[harmonic transition-state theory on RPBE//rev-vdW-DF2] elementary step AlH(CH3)2* → Al(CH3)2* + H* on RuAl(100) (Al termination) with CH3 pre-adsorbed at 6.5 per nm², 1.07 nm² cell (remark: the barrier may be too high, as the path starts above the reactants' lowest state; the layer rearranges into a higher form than its reference, and a lower one may exist): common logarithm of the reaction probability per surface collision from the gas phase at 300 °C, layer blocking not included = -23.0
[HSE] sapphire (aluminium oxide), La_Al–Zr_Al center, charge +2, spin 1/2, about C1 symmetry, nucleus: La with 11 O at 2.13 to 3.07 Å, part of the defect, 4.13 Å from the atom with the most spin: site spin magnetisation (Voronoi-cell integration) = 0.030 electrons, Ns↑ − Ns↓ in the atom's PAW sphere = 0.003 electrons, site-projected net spin of p character (PAW sphere) = 0.019 electrons, integrated d spin density inside the atomic PAW sphere = 0.009 electrons, f component of the site's PAW-sphere spin magnetisation = 0.002 electrons
[r²SCAN] amorphous oxide of In and Zn in the atomic ratio 2:1, O atom (bonded to 2 In and 2 Zn; 3.68 Å from the defect) at an O vacancy (charge +2; the missing O was bonded to 3 In and 1 Zn; nearest metals Zn at 2.0 Å, In at 2.4 Å, In at 2.5 Å, In at 2.6 Å and In at 3.3 Å) (remark: not checked against measurements; a learned potential made the glass; without the cell's charged background, about 0.2 eV higher per unit of positive charge; with the core hole its sign may differ): initial-state contribution to the O 1s binding energy shift from the average over O atoms in the defect-free film = 0.08 eV, O 1s binding energy shift without final-state effects, relative to the same atom in the absence of the defect = -0.19 eV
[ωB97M-V//ωB97X-D3(BJ)] gas-phase dissociation WO2(NEt2)2⁻ → WO(NEt2)2⁻ + O (remark: not checked against measurements): dissociation energy D_0 = 7.36 eV
[HSE06 ΔSCF on r²SCAN+rVV10 geometries] bare GaN(10-10), C atom (bonded to 3 H and Si; one of 3 alike) of intact adsorbed SiMe3(NMe2), coverage 1.01 per nm² (remark: not checked against measurements; at best metastable, as a reacted form is lower): C 1s core-level shift relative to C bonded to 3 H and one Si in gas-phase SiMe3(NMe2) = -0.33 eV
[r²SCAN + Landauer transport] Zn at the Σ13 (510)[001] symmetric tilt grain boundary in fcc Cu, substituting for Cu, 3.07 solute atoms per nm² (remark: this method missed its lab check on pure metals' clean boundaries; may not be converged): excess specific resistance relative to the clean boundary = -0.003 fΩ m², specific resistance = 0.110 fΩ m², mean electron reflectivity = 11.0 %, Landauer conductance per unit cross-sectional area = 1.005 ×10¹⁵ S/m²
[r²SCAN] aluminum on Co sites in the B20 CoSi(001) / N-terminated TiN(111) coincidence interface, one solute atom per 1.15 nm², matched at 6:15 surface cells, rotated by 0°, TiN strained by 1.5% and -2.4% (remark: not checked against measurements; an idealized interface, with no sites tried inside the TiN; r2SCAN probably overstates its magnetism; may not be fully relaxed; the host has moments that may be an artifact; the interface was relaxed in a higher electronic state): E_seg at the TiN fracture surface vs. a bulk CoSi substitutional site (negative = bound) = -2.98 eV
[ωB97M-V/C-PCM//B3LYP-D4] Si–Ge bond cleavage in SiF3-Ge(SiH3)3 (a cluster model of SiGe) by HF2⁻ in aqueous solution, 3 further explicit waters, etchant at 1 mol/L, associative path (remark: this method missed its lab check): relative free energy ΔG of the adduct IM1 at 25 °C (separated reactants taken as zero) = -13.9 kJ/mol, G_rel of the second TS (H transfer and Si–F bond formation, 25 °C, zero at the isolated reactants) = 4.4 kJ/mol, ΔG(separated reactants → adduct Int2) at 25 °C = -8.1 kJ/mol, free energy of the third transition state (Si-Ge bond breaking) with respect to the isolated reactants at 25 °C = 8.2 kJ/mol, G(Int3) − G(separated reactants) at 25 °C (Int3: bond cleaved, new group on the centre) = -16.4 kJ/mol, Gibbs free energy change at 25 °C from the separated reactants to transition state 4 (H-transfer step) = -16.1 kJ/mol
[r²SCAN+rVV10//rev-vdW-DF2] the reaction (Cp)* → cyclo[CCHCHCHCH]* + H* on Si-terminated PtSi(011) (axes b < a < c) precovered with 15.8 Si per nm², 1.58 nm² cell (remark: the same calculation in rev-vdW-DF2 missed its lab check on clean surfaces' barriers; the surface itself rearranges; the layer rearranges into a lower form than its reference; an adsorbed state may be short-lived; the search may have missed a lower arrangement of the layer): activation barrier for the back reaction starting from separately adsorbed products = 1.72 eV
[r²SCAN] Co substituting for Al at the Σ3 (112)[1-10] symmetric tilt grain boundary in L1_2 Al3Sc, substituting on the most open Al site, one solute atom per 1.64 nm² (remark: not checked against measurements): solute binding energy relative to a substitutional site in bulk Al3Sc, negative if bound = 0.39 eV
[ωB97M-V//ωB97X-D3(BJ)] gaseous MnCp(CO)2(CNMe)⁻, anion of: dicarbonyl(cyclopentadienyl)(methyl isocyanide)manganese (remark: the ion is at best metastable): spin multiplicity of the ground state = 2
[r²SCAN] InGaZnO4 (amorphous, low density, 4.75 g/cm³), O vacancy holding one H (charge 0; as H on metal; the missing O was bonded to 2 In and 1 Zn; nearest metals In at 2.1 Å, Zn at 2.5 Å, In at 2.5 Å, Zn at 2.6 Å and Zn at 3.7 Å) (remark: not checked against measurements; a learned potential made the glass; this form is never the stable one in HSE06): In, Ga and H hyperfine-induced ESR width (SD of the full spectrum about its centre) = 766.7 mT, standard deviation of the complete electron paramagnetic resonance line shape from hyperfine coupling to all indium, gallium and hydrogen nuclei but the single largest contributor = 13.5 mT, participation ratio P of the spin distribution (~170-atom cell, whole cell = 1) = 0.020
[ωB97M-V//ωB97X-D3(BJ)] gas-phase abstraction Rh(EtCp)(CO)2 + O → Rh(cyclo[C(CH2CH2)CHCHCHCH])(CO)2 + OH (remark: this method missed its lab check on transition metals' reaction enthalpies): 298 K reaction enthalpy = -6.6 kJ/mol, free enthalpy of reaction ΔrG at 100 °C and 1 bar = -18.8 kJ/mol, free enthalpy of reaction ΔrG at 200 °C and 1 bar = -22.5 kJ/mol, free enthalpy of reaction ΔrG at 300 °C and 1 bar = -26.4 kJ/mol, free enthalpy of reaction ΔrG at 400 °C and 1 bar = -30.4 kJ/mol
[r²SCAN ΔSCF] amorphous oxide of Ga and Zn in the atomic ratio 1:1, Zn atom (with a share of the trapped electrons; neighbours O at 1.92, 2.22 and 2.30 Å; nearest metal Zn at 2.39 Å; 1.66 Å from the defect) at an O vacancy holding one H (charge -1; as H on metal; the missing O was bonded to 1 Ga and 3 Zn; nearest metals Zn at 1.7 Å, Ga at 1.7 Å, Zn at 1.8 Å, Zn at 2.1 Å and Zn at 3.7 Å) (remark: not checked against measurements; a learned potential made the glass; it may ionize in a larger cell; metals trap two of the electrons; without the cell's charged background, about 0.2 eV higher per unit of positive charge): ΔEB(Zn 2p) with respect to the pristine-film Zn average = -0.49 eV
[r²SCAN+rVV10] (Ba, W)-codoped t-HfO2 (P42/nmc) with dopants on 6.25% and 6.25% of cation sites, respectively, stress-free, one quasi-random Hf28Ba2W2O64 cell (remark: the tetragonal cell is distorted, and is tetragonal only on average): average Born effective charge of Ba = 2.87 e, average Born effective charge of Hf = 5.26 e, average Born effective charge of W = 6.32 e, average Born effective charge of O = -2.59 e
[rev-vdW-DF2] adsorbed CH3NCH on Al-terminated NiAl(100) (remark: this method missed its lab check): E_form (ref. CH4(g), NH3(g), H2(g)) = 0.63 eV
[PBEsol on HSE06 geometries] aluminum nitride, Zr_Al–N_i center, charge +1, spin 1/2, about C1 symmetry, nucleus: N with 4 Al at 1.86 to 1.91 Å, 2.79 Å from the atom with the most spin: isotropic part of the nitrogen-14 hyperfine tensor = 6.24 MHz, nitrogen-14 anisotropic hyperfine parameter (A∥ − a)/2 = 2.02 MHz, CQ(¹⁴N) = -0.36 MHz, site spin magnetisation (Voronoi-cell integration) = 0.038 electrons
[r²SCAN+rVV10] (101) face of α-cristobalite (SiO2) bearing 4.9 single silanols (≡Si–OH) per square nanometre, reaction O-SiI3* + H2O → O-SiI2(OH)* + HI (co-reactant's ligand exchange; following O-H* + SiI4 → O-SiI3* + HI; the grafted Si is bonded to one O of the surface), 1.63 nm² cell: ε_HOMO of the starting slab relative to the vacuum level = -6.91 eV, energy of the slab's lowest unoccupied state relative to the vacuum level before reaction = -2.83 eV, outward dipole change Δμ per cell (TS − initial surface) = -0.30 e Å
[DD-PBE0 on HSE06 geometries] monoclinic zirconium oxide, N_O–Sc_Zr center, charge -1, spin 1/2, on the O site with 4 Zr at a mean 2.21 Å, about C1 symmetry, nucleus: O with 3 Zr at 2.15 to 2.28 Å and 1 Sc at 2.20 Å, 2.69 Å from the atom with the most spin (remark: this charge is never the stable one): a_iso(¹⁷O) = -13.7 MHz, axial component of the ¹⁷O hyperfine tensor, (A∥ − A_iso)/2 = -6.45 MHz, quadrupolar coupling constant χ of oxygen-17 = -1.02 MHz, site spin magnetisation (Voronoi-cell integration) = 0.037 electrons
[r²SCAN] c-boron nitride, N_B, net spin 0 μB at charge +2 and 1 μB at charge +1 (remark: such energies were too low in their lab check): vertical emission energy for radiative capture of an electron by the defect in charge state +2 = 1.66 eV, vertical absorption energy for exciting a valence band electron to the defect at charge +2 = 3.34 eV
[DD-RSH-CAM] monoclinic As2Se3 [P21/c], interstitial Co (remark: a lower state may be missing; a charge may not be stable; this method missed its lab check on levels): spectral width of the emission at T = 300 K (h⁺ capture, initial q = +1) = 0.24 eV
[DD-r²SCAN] monoclinic hafnium dioxide, Ba_Hf–W_Hf center, in its lowest form at each charge (remark: not checked against measurements): Ω_rel for q = -1 with EF at the valence-band maximum = 21.2 Å³, relaxation volume (charge state -1, electron reservoir at the CBM) = 19.9 Å³
[TASK] O vacancy with added F near the Si4O5N2/Si(001) interface, 0.6 Å into the Si from interface 2 (remark: one site in one model; the same calculation in HSE06 missed its lab check): Fermi energy relative to the Si VBM at which charge states +1 and 0 are equally stable = 0.18 eV, Fermi energy relative to the Si VBM at which charge states 0 and -1 are equally stable = 0.68 eV
[r²SCAN] substitutional C on the Si sublattice at the B20 CoSi(001)/bcc Ta(110) coincidence interface, one solute atom per 1.15 nm², matched at 6:15 surface cells, rotated by 1°, Ta strained by 2.7% and -3.2% (remark: not checked against measurements; an idealized interface, with no sites tried inside the Ta; r2SCAN probably overstates its magnetism; a lower structure may exist; a lower, rearranged form isn't counted; may not be fully relaxed; the host has moments that may be an artifact; the interface was relaxed in a higher electronic state; the conductor would break within itself first): free-surface segregation energy from a substitutional site in bulk CoSi (negative if bound), solute on the CoSi fracture surface = -1.44 eV
[r²SCAN] tungsten [Im-3m], ordered alloy with Li substituting for 1 of 16 W atoms, neutral W15Li cell of symmetry Pm-3m, in tension along [100], other stresses relaxed: interatomic distance for the most elongated W–W neighbor pair under 12.5% tensile strain = 3.593 Å, interatomic distance for the most elongated W–W neighbor pair under 15% tensile strain = 3.677 Å, interatomic distance for the most elongated W–W neighbor pair under 17.5% tensile strain = 3.743 Å
[HSE] ordered Hf0.5Zr0.5O2 [Pc], Ga_Hf–V_O center, polar orthorhombic phase, Hf and Zr in alternate (001) planes, charge +2, spin 1/2, on the O site with 2 Hf and 1 Zr at a mean 2.11 Å, about C1 symmetry, nucleus: O with 1 Ga at 1.93 Å and 2 Zr at 2.12 to 2.25 Å, 2.64 Å from the atom with the most spin: site-projected net spin of p character (PAW sphere) = 0.035 electrons
[HSE06 ΔSCF on r²SCAN+rVV10 geometries] pristine Si0.5Ge0.5(100) with buckled dimers in a p(2×2) arrangement, C atom (in C9H17HfN2; bonded to H, 2 C and Hf; one of 5 alike) of reacted HfCp(NMe2)3 (split into C9H17HfN2 (on Ge) and C2H6N (on Si)), coverage 0.82 per nm² (remark: its lab check passed, but had no case like this; one random arrangement of the alloy; other products may be lower): C 1s BE (vs. E_vac of the adsorbate-free surface, one-point calibration to experiment) = 289.88 eV
[r²SCAN+rVV10] non-crystalline ZrF4, reaction Zr* + 4 F* + 4 Sn(acac)2(g) → Zr vacancy + Zr(acac)4(g) + 4 SnF(acac)(g) at a top Zr atom (originally bonded to 6 F), 1.39 nm² cell (remark: this method missed its lab check on which materials etch; one site of one small amorphous model): overall ΔE per removed atom = 2.13 eV
[DD-r²SCAN] zinc-blende ZnSe [F-43m], vacancy of Se, net spin 0 μB at charge +2 and 1 μB at charge +1 (remark: one charge is never the lowest (negative U)): mass-weighted structural difference ΔQ = (Σ mi ΔR_i²)^½ between charge states +2 and +1 = 8.23 amu^½ Å, largest atomic displacement between the +2 and +1 charge states = 0.84 Å
[r²SCAN] an O vacancy near the interface of Al2O3 on GaN(0001), 2.9 Å into the amorphous Al2O3 from interface 2, the N face, (000-1), of GaN against Al2O3, total charge +1, reaction: H in the O vacancy → the vacancy + H on a nearby anion (remark: one path at one site in one model; the products have a lower arrangement; not checked against measurements): reverse barrier = 0.36 eV, reaction energy = 2.00 eV
[HSE] zircon-type ZrSiO4, Al_Si, charge +1, spin 1, about C2 symmetry, nucleus: Zr with 8 O at 2.06 to 2.30 Å, 2.22 Å from the atom with the most spin, mean of 2 alike (remark: a lower, rearranged state exists): site spin magnetisation (Voronoi-cell integration) = -0.011 electrons, Ns↑ − Ns↓ in the atom's PAW sphere = -0.002 electrons, site-projected net spin of p character (PAW sphere) = -0.001 electrons, integrated d spin density inside the atomic PAW sphere = -0.008 electrons
[r²SCAN+rVV10] initially unpassivated molybdenum (100) surface with hydrogen adsorbed to an areal density of 7.6 atoms/nm², 0.79 nm² cell (remark: from a provisional projection; r2SCAN+rVV10's magnetism here may be an artefact): initial-state average ICOHP of the back bonds to Mo left unbroken, for surface Mo that gains 1 added H neighbors = -2.18 eV, mean ICOHP of remaining molybdenum–molybdenum back bonds after the modification at surface Mo attached to 1 added H = -1.93 eV